PBEsol on r²SCAN+rVV10 geometries predicts that a free-standing (001) slab of polar orthorhombic (Pca21) HfO₂ with 6 cation layers (polar axis c, at -1.5% biaxial strain, with 1 × (OH⁻ added on the positive face and H⁺ added on the negative face) per 25 Å² cell) (remark: not checked against measurements; rough, as the bare film leaves this phase) has an energy change from the bare film (per pair of charges put on the faces, taking up H2O, negative if favorable) of -0.713 eV.
one-shot HSE06 on r²SCAN+rVV10 orbitals and geometries gives a free-standing (001) film of 6 cation layers cut from polar orthorhombic (Pca21) Hf0.5Zr0.5O2 (polar axis c, Hf and Zr in alternate planes, 1×2 cell, with 1 × (F⁻ added on the positive face and O replaced by F on the negative face) per 53 Å² cell) (remark: not checked against measurements; includes the effect of the field from its faces' net charge; rough, as the bare film leaves this phase) an energy change from the bare film (per pair of charges put on the faces, taking up HF and giving off H2O, negative if favorable) of -0.523 eV.
r²SCAN on r²SCAN+rVV10 geometries gives a free-standing (011) slab of polar orthorhombic (Pca21) ZrO₂ with 8 cation layers (polar axis c, with 3 × (O added as a peroxide) on each face per 38 Å² cell) (remark: not checked against measurements; includes the effect of the field from its faces' net charge; rough, as the bare film leaves this phase) an energy change from the bare film (per O added as a peroxide, taking up O2, negative if favorable) of 0.757 eV.